Simulation summary

Compound & Space group & System & Functional & Remark & Defect formation enthalpy ΔHf [eV] \\
\hline
Ru3Ta & Pm-3m & neutral V_Ta, 32-atom cell, Ta-rich growth conditions & rSCAN & doubtful: it includes the strain energy of another functional's geometry & 4.65 \\
Be2Al3GaO8 & Pm & neutral Al vacancy (site 1 of 3), 42-atom cell, from the pure elements & GGA-PBE & - & 11.95 \\
SnSi4C5 & R3m & neutral Sn interstitial, 30-atom cell, from the pure elements & MACE-MPA-0 (machine-learned potential) & - & 8.70 \\
MoTiS2Se2 & P3m1 & neutral V_S (next to 3 Ti), 24-atom supercell, referenced to the pure elements & r2SCAN+D3(BJ) & - & 2.12 \\
CaF2-type NiSi2 & - & neutral V_Si, 24-atom cell, Si-rich growth conditions & MACE-MPA-0 (machine-learned potential) & - & 0.70 \\
HfSiC2 & R3m & neutral Si_Hf, 28-atom supercell, referenced to the pure elements & r²SCAN & - & 0.35 \\
MoWSi4 & Cmme & neutral N_i, 36-atom supercell, referenced to the pure elements & GGA-PBEsol & - & 2.66 \\
AlSc4N5 & C2/m & neutral V_Sc (site 1 of 2), 30-atom supercell, referenced to the pure elements & GGA-PBEsol & doubtful: it includes the strain energy of another functional's geometry & 9.44 \\